Computed values

1. Cu2AgTaSSe3 (space group Cm, no. 8): AM05 (remark: doubtful: it includes the strain energy of another functional's geometry) formation energy -0.5 eV per atom
2. YPd2Si2 (space group I4/mmm), (100) surface, 10.2 Å film: MS-PBEl (remark: doubtful: it includes the strain energy of another functional's geometry) surface energy 1.6 J/m²
3. MgCdHg2Te4 (space group R3m): GGA-PBEsol (remark: without LO-TO splitting) highest zone-center phonon 254 cm⁻¹
4. Pb3O4 (space group P42/mbc), Cr substituting for Pb (6-fold site), 1 in 12: HSE calculated gap between filled and empty levels 1.456 eV, net spin moment of the cell 2 μB, largest spin moment on one atom 2.079 μB
5. Y4Se3S (space group Pm-3m, no. 221): vdW-DF-cx density of states within about 0.4 eV of the Fermi level 0.495 states/eV per atom
6. Fe2CoPtB2 (space group Fmm2, no. 42), (110) face, film 3.7 angstroms in thickness: HSE work function 4.5 eV
7. NaSmSe2 (space group R-3m, no. 166): PBEsol+U+SOC largest spin moment on one atom 4.940 μB, largest orbital moment on one atom, in size 2.828 μB
8. CoPdNi5 (space group R3m, no. 160), (11-20) face, film 3.8 angstroms in thickness: GGA-PBEsol surface energy 2.4 J/m²
9. Co2Pd5Ni5 (space group C2/m): r²SCAN density of states within about 0.4 eV of the Fermi level 0.986 states/eV per atom, spin polarisation near the Fermi level -72.73 %, largest spin moment on one atom 2.097 μB
10. Sc2ZrGa9 (space group P4/mmm, no. 123), neutral C_{i} center, 48-atom cell, chemical potentials of the pure elements: GGA-PBEsol formation energy 2.0 eV
11. Mg3SnSSe3 (space group Cm, no. 8): HSE volume 21 Å³ per atom
12. V2Ir3Zn (space group P4/mmm), Cu substituting for Zn, 1 in 4: r²SCAN lattice constant a 2.791 Å, lattice constant c 10.49 Å, mean distance from the doped site to its 12 nearest neighbours 2.706 Å, change in volume per atom -0.299 %